1. SnO2 (P42/mnm) with Te on 4.17% of the Sn sites (1.1×10²¹ cm⁻³), periodic array of neutral dopants, at the undoped r2SCAN lattice, no spin-orbit coupling: HSE06 on r²SCAN geometries (remark: not checked against measurements) centroid of the Te p resonance in the conduction band relative to E_VBM 6.18 eV, bottom of the Te p level in the conduction band (above the valence band edge) 6.06 eV, top of the tellurium p level in the conduction band, referenced to the valence band top 6.30 eV, Te p level filling (conduction band) 0.0 %, share on Te of the Te p level in the conduction band 33 %
2. Cr segregated at the Σ9 (221)[1-10] symmetric tilt grain boundary in bcc Mo, solute coverage of one atom per 0.89 nm²: RPBE (remark: only its sign in r2SCAN was checked against measurements) ΔW_sep per solute atom (Rice-Wang), solute at the most stable site of either fracture surface, negative for embrittlement 0.56 eV
3. one Sb atom on free-standing pristine monolayer 1T-ZrS2: RPBE on r²SCAN+rVV10 geometries (remark: not checked against measurements) permeation barrier across the sheet, referenced to the lowest-energy site 2.57 eV
4. amorphous In-Ga mixed oxide with a molar In-to-Ga ratio of 1:5, O atom (bonded to 2 In and 1 Ga; 3.66 Å from the defect) at interstitial H (charge +1; as a hydroxyl; nearest metals Ga at 2.3 Å, Ga at 2.5 Å, In at 2.5 Å, Ga at 2.6 Å and Ga at 3.0 Å): r²SCAN (remark: such values missed their lab check; a learned potential made the glass) ¹⁷O QCC (C_Q) 5.05 MHz, η (EFG) 0.54
5. the reaction CH3CH2CHC* → CH3CHCHC* + H* on Al/Ru-terminated RuAl(110): harmonic transition-state theory on rev-vdW-DF2 (remark: this method missed its lab check on barriers) log₁₀ of the forward rate constant k_f (s⁻¹) at 200 °C 6.8, log₁₀ of the forward rate constant k_f (s⁻¹) at 300 °C 7.7, log₁₀ of the forward rate constant k_f (s⁻¹) at 400 °C 8.4, log10 k_b (s⁻¹ per site, unit coverages) at 300 °C 4.4
6. Ta-terminated (0001) face of θ-TaN, ordered monolayer of the phosphonic acid C4H11O3P (R-PO(OH)2 → RPO3H* + ½ H2, R = butyl), 2-molecule cell, 3.84 molecules/nm²: optB88-vdW on rev-vdW-DF2 geometries (remark: this kind of calculation missed its lab check; such changes were mostly too negative; noisy by about 0.05 eV; a head's P has sunk onto the metal, so it's no plain phosphonate; a proton has passed between the heads, so the equation gives their average form) work function shift relative to the uncoated surface -2.08 eV
7. ferroelectric orthorhombic hafnium oxide, nearest-neighbor La_Hf–Mg_Hf pair, charge 0, spin 1/2, about C1 symmetry, nucleus: Hf with 7 O at 2.03 to 2.26 Å, 2.11 Å from the atom with the most spin: PBEsol on HSE06 geometries (remark: the electron may be partly the host's own; the isotropic part lacks core polarization) A_iso(¹⁷⁷Hf) -15.7 MHz, axial part (A∥ − A_iso)/2 of the ¹⁷⁷Hf hyperfine tensor -0.53 MHz
8. O vacancy with 2 N in place of 2 O beside it near the interface of amorphous Al2O3 on monolayer MoS2, distance from interface 1 into the amorphous Al2O3: 1.5 Å: r²SCAN+rVV10 (remark: one site in one model; includes a wider rearrangement of the stack; a lower structure may be missing; not checked against measurements) passivation reaction energy (negative if exothermic) exchanging atoms with N2 molecules and O2 molecules (Fermi level at mid-gap of monolayer MoS2) 9.17 eV
9. hydroxylated α-Al2O3(0001) with surface densities of 5.1 nm⁻² terminal OH and 5.1 nm⁻² bridging OH, etch step *Al + *OH + HBr(g) → *Al-Br + H2O(g) (HBr turning OH into H2O), 1.37 nm² surface cell: HSE06-D3(BJ)//r²SCAN+rVV10 (remark: other bonds change too) calculated thin-slab band gap including surface states after the reaction step and removal of any gaseous product 5.90 eV, highest occupied eigenvalue of the reacted slab, referenced to the vacuum level, with no gas-phase products present -7.67 eV, bottom of the slab's unoccupied states relative to vacuum at the end of the step, with any evolved gas removed -1.77 eV
10. NiCl2(10-14) with one added NiCl2 unit, reaction Ni* + 2 Cl* + 2 C2H6(g) → Ni(C2H5)2(g) + 2 HCl(g) at the added Ni atom (originally bonded to 4 Cl), 1.44 nm² cell: HSE06-D3(BJ)//r²SCAN+rVV10 (remark: r2SCAN+rVV10 missed its lab check on which materials etch) total reaction energy per atom removed 4.86 eV
11. rhodium aluminide [#221], vacancy-mediated W diffusion, replacing aluminum, with an aluminum-site vacancy as its partner: optB86b-vdW on r²SCAN geometries (remark: not checked against measurements) solute–vacancy binding energy (positive = attractive) 0.26 eV
12. gaseous ZnEt2(OH2), name: aquadiethylzinc: binary-encounter-Bethe (BEB) theory on G0W0 levels//ωB97X-D3(BJ) (remark: not checked against measurements) ⟨σ_ion v⟩ for Maxwellian electrons at kT_e = 2 eV 5.6e-16 m³/s, ⟨σ_ion v⟩ for Maxwellian electrons at kT_e = 3 eV 4.1e-15 m³/s, ⟨σ_ion v⟩ for Maxwellian electrons at kT_e = 5 eV 2.5e-14 m³/s, ⟨σ_ion v⟩ for Maxwellian electrons at kT_e = 10 eV 1.2e-13 m³/s
13. capacitor at V = 0 (film: wurtzite Zn0.67Mg0.33O (0001), both electrodes: TiC (111) with Ti termination), 8 cation planes thick, ordered alloy with zigzag chains of the rarer cation, rock-salt TiC strained to fit the film, single domain, at the interface that the polarization points away from: r²SCAN+rVV10 (remark: not checked against measurements; the electrode is strained by up to 6.1%; an interface reacted) Mg(film)–Ti(electrode) contacts per unit interface area 11.0 per nm², shortest Mg(film)–Ti(electrode) distance 3.27 Å, mean separation of film Mg and electrode Ti atoms in contact across the interface 3.27 Å
14. amorphous InGaZnO4 with 6.9 OH per nm², band of the antisymmetric Zn-O stretch of O bonded to Hf and two Zn (one mode per cell) at the reacting site before the step O-H* + O-HfCl3* → (O)2HfCl2* + HCl (earlier: HfCl4 binds at O-H and loses Cl as HCl), 1.2 nm² cell: GGA-PBEsol (remark: one small patch, and a learned potential made the glass) mean internuclear distance r of the bonds taking part in the stretch 1.964 Å
15. short-circuited TiN(111)/Pca2_1-ZrO2(001)/TiN(111) heterostructure with each electrode terminated by its Ti plane, 8 cation planes thick, rock-salt TiN strained to fit the film, abrupt single-domain model, polarization counted from cubic fluorite, with 1/2 O removed and 1/2 N added for each outermost cation at its top interface, polarized toward the top interface, planes counted from the interface that the polarization points away from: r²SCAN+rVV10 (remark: not checked against measurements) N(E_F) in cation plane 1 0.25 per eV per cation, N(E_F) in cation plane 2 0.021 per eV per cation, N(E_F) in cation plane 3 0.0032 per eV per cation, N(E_F) in cation plane 4 0.0023 per eV per cation, N(E_F) in cation plane 5 0.010 per eV per cation, N(E_F) in cation plane 6 0.10 per eV per cation
16. 4H-silicon carbide [#186], nearest-neighbor As_Si–P_Si pair, 4H, 0 charge state, two Si sites coordinated by 4 C (1.88–1.89 Å) and by 4 C (1.89–1.90 Å) respectively: r²SCAN ⟨q_Bader⟩ over 2 Si atoms at 4.0 Å from the defect centre 2.71 e, ⟨q_Bader⟩ over 2 Si atoms at 4.1 Å from the defect centre 2.73 e, atoms-in-molecules (AIM) charge of one silicon atom 4.5 Å from the defect's center 2.75 e, atoms-in-molecules (AIM) charge of one silicon atom 5.5 Å from the defect's center 2.75 e